DFT results

With HSE06 ΔSCF on r²SCAN geometries, we obtain for the As–Cl complex (As_Si–Cl_C) in 4H-silicon carbide [P63mc] (4H polytype, charge +2, on the Si site with 4 C at 1.89 to 1.90 Å and the C site with 4 Si at 1.89 Å, atom: As with 3 C at 1.91 to 1.92 Å and 2 Si at 2.47 Å, part of the defect) (remark: such values missed their lab check) an As 3d core-level shift with respect to As_Si in the +1 charge state of -1.40 eV. Calculations on Cu on Ga's site next to Sn on Ga's site in zinc-blende GaAs [F-43m] (charge -1, atom: As with 1 Cu at 2.35 Å, 2 Ga at 2.44 Å and 1 Sn at 2.58 Å, 2.3 Å from the defect) with PBEsol ΔSCF on r²SCAN geometries (remark: such values missed their lab check; one k-point can split like atoms by about 0.3 eV) yield a ΔBE(As 3d) vs. defect-free bulk of -0.33 eV. With r²SCAN ΔSCF, we obtain for As on C's site next to Mg on C's site in C [Fd-3m] (charge -1, atom: As with 3 C at 1.82 Å and 1 Mg at 2.16 Å, part of the defect) (remark: such values missed their lab check; one k-point can split like atoms by about 0.3 eV) an As 3d core-level shift with respect to As_C in the +1 charge state of -4.29 eV, an As 3d BE shift due to initial-state effects, relative to the As-on-C defect at q = +1 of -4.23 eV and a final-state contribution to the As 3d core-level shift relative to As on the C site in charge state +1 of -0.06 eV. With HSE06 ΔSCF, we obtain for an As atom (bonded to 1 Si at 2.42 Å and 3 In at 2.67 to 2.74 Å; bonded to the added Si; 1.9 Å into the InAs from the interface) at an In dangling bond (backed by two As and one O) with Si in place of the In (charge +1; spin moment 1 μB; 0.1 Å into the InAs from the interface) in a stack of HfO2 on the In-terminated InAs(001) surface (remark: atoms' shifts narrowly missed their lab check; one small model of the interface; the mean of any spin-split line) a defect-induced shift in the As 3d binding energy of the same atom of 0.21 eV.